First-principles data

compound & symmetry & system & method & remark & result \\
\hline
rutile-type tungsten dioxide & - & at 4.5 GPa & N12-SX & - & density of states N(E) averaged over approximately EF ± 0.2 eV 0.146 states/eV per atom \\
Ti2ZnGa3 & Cmmm & -0.5% uniaxial strain along [100] & r²SCAN & - & a 3.774 Å; unit cell dimension b 12.11 Å; c-axis length 3.975 Å; crystallographic density Dx 6.770 g cm⁻³; average nearest-neighbour interatomic distance 2.684 Å; d_min(Ti–first shell) 2.687 Å \\
CoAl2Ge2 & C2/m & - & MACE-MPA-0 (machine-learned potential) & - & lowest q = 0 optical phonon frequency ν_opt (minus sign if imaginary) 71.46 cm-1 \\
orthorhombic ZrFeS2 & Pmma, orthorhombic & - & SevenNet-l3i5 (machine-learned potential) & not the ground state & lowest q = 0 optical phonon frequency ν_opt (minus sign if imaginary) -125.5 cm-1 \\
PAt3 & R-3 & +0.75% biaxial strain in the (0001) plane & rev-vdW-DF2 & doubtful: the cell may not be fully relaxed & average nearest-neighbour interatomic distance 2.766 Å; d_min(P–first shell) 2.766 Å; maximum first-shell P–neighbour separation r_max 3.081 Å \\
PdAuIn2 & P-3m1 & - & LAK & - & density of states N(E) averaged over approximately EF ± 0.2 eV 0.429 states/eV per atom; Fermi velocity averaged over the Fermi surface 8.948 10⁵ m/s \\
Zn2CuGaSe4 & Amm2 & - & MACE-MPA-0 (machine-learned potential) & - & total-energy difference E − E(ordered I-42m) 39.85 meV atom⁻¹ \\
tetragonal TiNbPd8 & P4/m, tetragonal & - & PBEsol & - & cell volume per atom 15 A^3/atom \\
orthorhombic Sn3Si2C3 & Fmm2, orthorhombic & - & LDA & doubtful: it includes the strain energy of another functional's geometry & formation energy per atom 0.6 eV per atom \\
orthorhombic Ag5Al6 & Immm, orthorhombic & at 4.5 GPa & PBEsol & - & density of states N(E) averaged over approximately EF ± 0.4 eV 0.307 states/eV per atom \\
trigonal Ga3Al3N4Sb2 & P3m1, trigonal & - & r²SCAN & - & density of states N(E) averaged over approximately EF ± 0.4 eV 0.185 states/eV per atom \\
orthorhombic ZnSiSbAs & I212121, orthorhombic & - & PET-MAD-S 1.6 (machine-learned potential) & - & incompressibility 60 GPa \\
hexagonal ordered Si0.5Ge0.5 & P-6m2, hexagonal & - & PET-MAD-S 1.6 (machine-learned potential) & - & lowest q = 0 optical phonon frequency ν_opt (minus sign if imaginary) 65.29 cm-1 \\
cubic aluminum nitride (AlN) & Fm-3m, cubic & -3% uniaxial strain along [110] & HSE12 & - & average electron effective mass 0.35 mₑ \\
tetragonal Ni6SiSb & P4/mmm, tetragonal & - & PBEsol & - & formation energy per atom -0.3 eV per atom \\
cubic Cs2KRuC6N6 & Fm-3m, cubic & - & AM05 & - & density of states N(E) averaged over approximately EF ± 0.4 eV 0.379 states/eV per atom; spin polarization around the Fermi energy -37.76 %; largest single-site spin moment (m_max) 0.608 μ_B \\